At the r2SCAN+DMFT at 600 K with a fixed double counting level, Fe8In2Sn (space group No. 12) shows a relative change in ρ at one-tenth of the assumed scattering rate of 2 %, a DMFT-calculated S²/ρ in the PM phase at 600 K of 0.0 μW/(cm K²) and a paramagnetic DMFT electronic thermal conductivity at 600 K of 8.9 W/(m·K). At the HSE06 level, monoclinic tungsten trioxide (space group No. 14) (temperature: 300) shows a lattice thermal conductivity along the c axis at 300 K (BTE, HSE06) of 7.68 W/(m·K). At the r²SCAN level, TmGaO3 (space group No. 185) shows a LTC in the direction of easiest heat flow at 300 K from the phonon Boltzmann equation at the r2SCAN level of 17.91 W/(m·K). According to phonons at Γ and the response to a field (r2SCAN), pyrochlore yttrium pyrogermanate has a total (electronic + ionic) dielectric constant passed to AMSET of 16.7 and an effective polar-optical-phonon (POP) energy of 72 meV.